DFT results

## BaPb2F5I (P4/nmm), (100) surface, 6.0 Å film
HISS results
ionization potential: 7.55 eV